Calculated properties

- B2 NiGa [Pm3̄m], -2% biaxial strain in the (110) plane: DFT-PBEsol D(E) averaged from about 0.2 eV below to about 0.2 eV above E_F 0.415 states/eV per atom, Fermi-surface average of v_F 7.394 10⁵ m/s, E_strain 9.641 meV/atom, mean in-plane normal stress in the tension-positive convention -6.572 GPa
- orthorhombic Zr₃VN [Cmcm], on the lattice of Zr3AlN: DFT-PBEsol D(E) averaged from about 0.2 eV below to about 0.2 eV above E_F 0.847 states/eV per atom, near-E_F spin polarization 3.70 %, largest on-site spin moment 1.709 μB
- orthorhombic ordered ZrTa₀.₅Nb₀.₅N₂ [Pmm2], +2% biaxial strain in the (001) plane: r2SCAN+rVV10 D(E) averaged from about 0.2 eV below to about 0.2 eV above E_F 0.320 states/eV per atom
- tetragonal NbW₂ [I4/mmm], +0.8% biaxial strain in the (001) plane: DFT-PBEsol D(E) averaged from about 0.2 eV below to about 0.2 eV above E_F 0.420 states/eV per atom
- tetragonal ZrSnTe₄ [P4̄m2]: AM05 D(E) averaged from about 0.2 eV below to about 0.2 eV above E_F 0.542 states/eV per atom
- tetragonal La₂NiZnSb₄ [P4̄m2], at 2 GPa: DFT-PBE D(E) averaged from about 0.2 eV below to about 0.2 eV above E_F 0.334 states/eV per atom
- rhombohedral AlCu [R3̄m], +1.2% uniaxial strain along [0001]: rSCAN D(E) averaged from about 0.2 eV below to about 0.2 eV above E_F 0.289 states/eV per atom, Fermi-surface average of v_F 9.696 10⁵ m/s
- hexagonal NbRh₂ [P6₄22], at 4.5 GPa: DFT-PBEsol D(E) averaged from about 0.2 eV below to about 0.2 eV above E_F 0.906 states/eV per atom